C_Si-Ga_Si in alpha-quartz silicon dioxide in P3_221 (charge -1, C1 symmetry, local vibrational mode: the 4th highest of 5, in a phonon gap) was studied in DFT (r2SCAN), where its share of the mode's kinetic energy (on an O 1.41 Å from the defect's C) equals 0.26, its share of the mode's kinetic energy (on the defect's C) equals 0.25, its share of the mode's kinetic energy (on an O 1.42 Å from the defect's C) equals 0.15, its share of the mode's kinetic energy (on a nearby Si, the higher in share of 2 such) equals 0.12, its share of the mode's kinetic energy (on a nearby Si, the lower in share of 2 such) equals 0.10 and its share of the mode's kinetic energy (on an O 1.33 Å from the defect's C) equals 0.04.
P42/nmc tetragonal HfO2, Gd on 6.25% of cation sites, compensating O vacancies on 1.56% of O sites (in-plane cell vectors of the polar phase's (001) plane scaled by -2% biaxial strain, own orientation of lowest energy, one special quasi-random Hf30Gd2O63 cell) was studied in DFT (PBEsol) (remark: the same calculation in r2SCAN+rVV10 missed its lab check; functionals disagree widely), where its mean static permittivity (at fixed strain) equals 42.0, its static permittivity normal to the film (at fixed strain, with its fourfold axis in the film's plane) equals 48.6, its lowest principal static permittivity (at fixed strain) equals 22.3, its middle principal static permittivity (at fixed strain) equals 41.4 and its highest principal static permittivity (at fixed strain) equals 62.2.
Within r²SCAN+rVV10, erbium-doped AlN, hexagonal BN-like polymorph with planarity enforced, 25% cation-site doping (fully relaxed, single Al36Er12N48 SQS) is found to have an effective coordination number of Al of 4.2, a mean bond length of Al of 1.963 Å, an effective coordination number of Er of 4.8, a mean bond length of Er of 2.220 Å, an effective coordination number of N of 4.0 and a mean bond length of N of 2.001 Å.
gaseous GeS2 (name: germanium disulfide) was studied in B2GP-PLYP-D3(BJ)//ωB97X-D3(BJ) (remark: not checked against measurements), where its adiabatic ionization energy equals 9.97 eV, its vertical electron affinity equals 0.61 eV, its adiabatic electron affinity equals 1.94 eV and its anion vertical detachment energy equals 2.76 eV.
Within DFT (PBEsol), the Sn_Ni defect in orthorhombic nickel monosilicide in Pnma (remark: not checked against measurements) is found to have a lowest principal value of the elastic dipole (positive if it expands the crystal) of 14.5 eV, a middle principal value of the elastic dipole (positive if it expands the crystal) of 20.5 eV and a highest principal value of the elastic dipole (positive if it expands the crystal) of 22.4 eV.
Within HSE06 on r²SCAN+rVV10 geometries, 1L-SnS (SnS-type) (biaxially strained by -4%, initialized in a polar state and then relaxed) (remark: not checked against measurements) is found to have an in-plane 2D polarization of 290 pC/m and an effective charge of a metal atom over its polar displacement of 4.7 e.
Within HSE06 on r²SCAN geometries, an O atom (bonded to 3 In and 1 Ga; 2.52 Å from the defect) at an O vacancy holding one H (charge -1; as H on metal; the missing O was bonded to 2 In and 1 Ga; nearest metals Ga at 1.7 Å, In at 1.8 Å, In at 2.2 Å, Ga at 3.3 Å and Zn at 3.5 Å) in amorphous InGaZnO4 (cooled at 3 K/ps) (remark: such values missed their lab check; a learned potential made the glass; it may ionize in a larger cell; metals trap two of the electrons, and in HSE06 such forms are almost never as stable as charge +1) is found to have a quadrupole coupling C_Q of ¹⁷O of 4.15 MHz.
Within PBEsol on HSE06 geometries, Vac_Si-F_i in 4H-silicon carbide (at the h site of the Si sublattice in 4H, -1 charge state, total spin 1, near-Cs symmetry) is found to have a net spin on all the C atoms of 1.74 electrons, a net spin on all the F atoms of 0.10 electrons and a net spin on all the Si atoms of 0.16 electrons.
Within HISS, the F dopant at the O site of amorphous In-Zn-O with cation ratio In:Zn = 1:2 (oxygen position formerly bound to one zinc (1.88 Å) and two indium atoms (2.03, 2.05 Å)) (remark: a learned potential made the glass; not checked against measurements; one site in one model) is found to have a reaction energy of filling the O vacancy (negative if favourable) (from ½F2, charge 0 when empty and +1 when filled, Fermi level at the conduction band minimum) of -3.73 eV and a reaction energy of filling the O vacancy (negative if favourable) (from ½F2, charge +2 when empty and +1 when filled, Fermi level at the conduction band minimum) of -5.39 eV.
Within DFT (r2SCAN), C (carbon) in Fd-3m (tensile loading in the [111] direction, uniaxial stress state) is found to have a strain energy (at 1% tensile strain) of 2.1 meV/atom, a strain energy (at 2.5% tensile strain) of 12.6 meV/atom, a strain energy (at 5% tensile strain) of 47.8 meV/atom, a strain energy (at 7.5% tensile strain) of 100.9 meV/atom, a strain energy (at 10% tensile strain) of 166.9 meV/atom and a strain energy (at 12.5% tensile strain) of 240.2 meV/atom.
Within r²SCAN with HSE06 band edges, the S_O defect in ordered Hf0.5Zr0.5O2 in P2_1 (ordered alloy, lattice site 2a, coordination shell Zr ×2, Hf ×1, O ×1 at avg. 2.21 Å) (remark: such peaks were too low in GaN) is found to have an emission peak if radiative (electron capture at charge +2) of 0.96 eV.
Within r²SCAN ΔSCF on HSE06 geometries, a Ge atom (bonded to 1 O at 1.78 Å and 3 Ge at 2.44 to 2.49 Å; 0.8 Å into the Ge from the interface) in a stack of nitrided GeO2 on (001) germanium (remark: atoms' shifts narrowly missed their lab check; one small model of the interface) is found to have a core-level Ge 2p binding-energy shift (relative to the mean line inside the Ge) of 0.53 eV.